Calculated properties

Formula & Space group & Case & Functional & Remark & Result \\
\hline
Ca$_2$B$_2$SiO$_7$(100) surface & P-42$_1$m & d$_{slab}$ = 10.6 Å & optB88-vdW & doubtful: it includes the strain energy of another functional's geometry & surface energy 1.1 J/m² \\
Pb$_3$Sn$_3$S$_4$TeSe & Cm & - & PBEsol & - & formation energy -0.5 eV per atom \\
ordered MgPt$_2$Al$_{0.5}$Ga$_{1.5}$ & Fmm2 & - & PBEsol & - & volume 17 Å³ per atom \\
TiNi$_2$Al$_3$ & P4/mmm & Mn incorporated on the Ti sublattice (MnTi), 1/4 substitution & PBEsol & - & density of states within about 0.4 eV of the Fermi level 0.552 states/eV per atom; spin polarisation near the Fermi level 2.08 %; net spin moment of the cell 2.354 μB; largest spin moment on one atom 2.637 μB \\
Pd$_4$Ag & C2/m & Li incorporated on the Pd sublattice (LiPd) (next to 4 Ag and 8 Pd), 1/28 substitution & PBEsol & doubtful: it relaxed to a cell whose proportions differ from the given one's by over 8% & substitution energy -1.0 eV \\
Zr$_3$RuZn$_2$ & P-3m1 & - & PBEsol & - & bulk modulus 140 GPa \\
Zr$_2$Co$_2$Sn(100) surface & Cmmm & d$_{slab}$ = 7.8 Å & r2SCAN+rVV10 & - & density of states within about 0.2 eV of the Fermi level 0.714 states/eV per atom \\
CdPb3S4 & Pm-3m & - & SCAN+rVV10 & - & formation energy -0.6 eV per atom \\